Computed values

Within PBE+D3(BJ), a two-dimensional crystal of WPI [P6$_{3}$mc, No. 186] (2-layer) is found to have a mean distance to the nearest neighbour of 2.560 Å, a height between the outermost atoms of 9.760 Å and a mean spacing of the layers of 6.245 Å. the RuCoNiAl$_{6}$ (11$\bar{2}$0) surface [P3m1, No. 156] (8.1 Å thick film) was studied in PBEsol, where its mean distance to the nearest neighbour equals 2.398 Å, its distance between the film's outermost nuclei equals 6.229 Å and its shortest distance between two atoms equals 2.341 Å. the B2 cobalt aluminide (110) surface (6.0 Å thick film) was studied in PBE, where its mean distance to the nearest neighbour equals 2.441 Å, its distance between the film's outermost nuclei equals 4.181 Å and its shortest distance between two atoms equals 2.409 Å. the MgZnTe$_{2}$ (11$\bar{2}$0) surface [R3m, No. 160] (8.8 Å thick film) was studied in PBEsol, where its mean distance to the nearest neighbour equals 2.637 Å, its distance between the film's outermost nuclei equals 7.366 Å and its shortest distance between two atoms equals 2.575 Å. Within PBEsol, the MgCdS$_{2}$ (110) surface [P4/mmm, No. 123] (8.0 Å thick film) is found to have a mean distance to the nearest neighbour of 2.600 Å, a distance between the film's outermost nuclei of 5.532 Å and a shortest distance between two atoms of 2.485 Å. Within PBEsol, the (010) surface of NbWGeSi3 [Amm2] (9.2 Å film) is found to have a mean distance to the nearest neighbour of 2.588 Å, a distance between the film's outermost nuclei of 7.375 Å and a shortest distance between two atoms of 2.495 Å. Within PBE, the (110) surface of FeCoMnNi [P4mm] (4.1 Å film) is found to have a mean distance to the nearest neighbour of 2.372 Å, a distance between the film's outermost nuclei of 2.185 Å and a shortest distance between two atoms of 2.320 Å. the MgGaN (100) surface [P4/nmm, No. 129] (6.3 Å thick film) was studied in PBEsol, where its mean distance to the nearest neighbour equals 1.912 Å, its distance between the film's outermost nuclei equals 5.268 Å and its shortest distance between two atoms equals 1.803 Å. the β-nickel monoaluminide (110) surface (12.3 Å thick film) was studied in PBE, where its mean distance to the nearest neighbour equals 2.476 Å, its distance between the film's outermost nuclei equals 10.40 Å and its shortest distance between two atoms equals 2.421 Å. Within PBE+D3(BJ), a two-dimensional crystal of SnSSe [P6$_{3}$mc, No. 186] (3-layer) is found to have a mean distance to the nearest neighbour of 2.644 Å, a height between the outermost atoms of 15.02 Å and a mean spacing of the layers of 5.972 Å. the CsCl-type ruthenium monosilicide (110) surface [Pm$\bar{3}$m, No. 221] (12.4 Å thick film) was studied in PBEsol, where its mean distance to the nearest neighbour equals 2.473 Å, its distance between the film's outermost nuclei equals 10.39 Å and its shortest distance between two atoms equals 2.417 Å. Within PBEsol, the IrPtSi$_{2}$ (010) surface [Pmc2$_{1}$, No. 26] (18.1 Å thick film) is found to have a mean distance to the nearest neighbour of 2.390 Å, a distance between the film's outermost nuclei of 16.82 Å and a shortest distance between two atoms of 2.336 Å. Within PBE, the Ta$_{4}$N$_{5}$ (001) surface [I4/m, No. 87] (4.3 Å thick film) is found to have a mean distance to the nearest neighbour of 2.115 Å, a distance between the film's outermost nuclei of 2.645 Å and a shortest distance between two atoms of 2.100 Å. Within PBE, the (11-20) surface of CoPd [R-3m] (5.4 Å film) is found to have a mean distance to the nearest neighbour of 2.469 Å, a distance between the film's outermost nuclei of 4.131 Å and a shortest distance between two atoms of 2.374 Å. The (11-20) surface of Cs2O [R-3m] (8.5 Å film) was studied in PBE, where its mean distance to the nearest neighbour equals 2.664 Å, its distance between the film's outermost nuclei equals 6.874 Å and its shortest distance between two atoms equals 2.607 Å. Within PBEsol, molybdenum trioxide [Cmcm, No. 63] (remark: doubtful) is found to have a mean distance to the nearest neighbour of 1.772 Å and a lattice constant c of 7.314 Å. The (110) surface of MnFe [P4/mmm] (6.9 Å film) was studied in PBEsol (remark: doubtful), where its mean distance to the nearest neighbour equals 2.318 Å, its distance between the film's outermost nuclei equals 5.030 Å and its shortest distance between two atoms equals 2.297 Å. the GeSi$_{3}$C$_{3}$Sn (11$\bar{2}$0) surface [P3m1, No. 156] (3.4 Å thick film) was studied in PBE, where its mean distance to the nearest neighbour equals 1.885 Å, its distance between the film's outermost nuclei equals 3.328 Å and its shortest distance between two atoms equals 1.760 Å. Within PBEsol, the CoCdAs (100) surface [P4/nmm, No. 129] (8.0 Å thick film) is found to have a mean distance to the nearest neighbour of 2.411 Å, a distance between the film's outermost nuclei of 6.474 Å and a shortest distance between two atoms of 2.213 Å. Within PBE, the (110) surface of TiMoFe2 [P4/mmm] (4.2 Å film) is found to have a mean distance to the nearest neighbour of 2.403 Å, a distance between the film's outermost nuclei of 2.158 Å and a shortest distance between two atoms of 2.376 Å. the Nb$_{2}$CN (100) surface [Imm2, No. 44] (7.5 Å thick film) was studied in PBE, where its mean distance to the nearest neighbour equals 2.141 Å, its distance between the film's outermost nuclei equals 5.797 Å and its shortest distance between two atoms equals 2.020 Å. Within PBEsol, the Ru$_{4}$Co$_{3}$ (11$\bar{2}$0) surface [R$\bar{3}$m, No. 166] (6.5 Å thick film) is found to have a mean distance to the nearest neighbour of 2.449 Å, a distance between the film's outermost nuclei of 5.054 Å and a shortest distance between two atoms of 2.370 Å. the PdNiGe$_{2}$ (010) surface [P2$_{1}$/m, No. 11] (7.1 Å thick film) was studied in PBE, where its mean distance to the nearest neighbour equals 2.384 Å, its distance between the film's outermost nuclei equals 5.344 Å and its shortest distance between two atoms equals 2.313 Å. The (001) surface of In [I4/mmm] (18.0 Å film) was studied in PBEsol, where its mean distance to the nearest neighbour equals 3.278 Å and its distance between the film's outermost nuclei equals 15.82 Å. the WMoSi$_{4}$ (010) surface [Cmmm, No. 65] (3.9 Å thick film) was studied in PBEsol, where its mean distance to the nearest neighbour equals 2.493 Å, its distance between the film's outermost nuclei equals 2.454 Å and its shortest distance between two atoms equals 2.454 Å. A slab model of the (110) surface of MgAg$_{2}$La (about 10 Å thick, orientation given in the ordered crystal's axes, with yttrium in place of the outermost lanthanum) was studied in PBEsol, where its mean distance to the nearest neighbour equals 2.904 Å, its height between the outermost atoms equals 7.463 Å and its distance from a replaced site to the nearest atom of the rest of the film equals 2.897 Å. the W$_{2}$MoGe$_{2}$Si$_{4}$ (100) surface [Fmm2, No. 42] (9.2 Å thick film) was studied in r2SCAN, where its mean distance to the nearest neighbour equals 2.537 Å, its distance between the film's outermost nuclei equals 7.307 Å and its shortest distance between two atoms equals 2.494 Å. The (110) surface of MnAu2Al [Fm-3m] (8.9 Å film) was studied in PBEsol, where its mean distance to the nearest neighbour equals 2.710 Å, its distance between the film's outermost nuclei equals 6.798 Å and its shortest distance between two atoms equals 2.690 Å. the KYS$_{2}$ (11$\bar{2}$0) surface [R$\bar{3}$m, No. 166] (8.1 Å thick film) was studied in PBE, where its mean distance to the nearest neighbour equals 2.764 Å, its distance between the film's outermost nuclei equals 6.449 Å and its shortest distance between two atoms equals 2.584 Å. the fct CoPt (110) surface (3.8 Å thick film) was studied in PBEsol, where its mean distance to the nearest neighbour equals 2.465 Å, its distance between the film's outermost nuclei equals 1.867 Å and its shortest distance between two atoms equals 2.429 Å. A two-dimensional crystal of InGaSSe [P6$_{3}$mc, No. 186] (layer number N = 1) was studied in PBE+D3(BJ), where its mean distance to the nearest neighbour equals 2.514 Å, its height between the outermost atoms equals 5.052 Å and its lattice constant a equals 3.798 Å. Within PBEsol, a slab model of the (100) surface of ZrTiSi$_{2}$ (about 7 Å thick, orientation given in the ordered crystal's axes, with hafnium in place of the outermost titanium) is found to have a mean distance to the nearest neighbour of 2.509 Å, a height between the outermost atoms of 5.748 Å and a distance from a replaced site to the nearest atom of the rest of the film of 2.591 Å.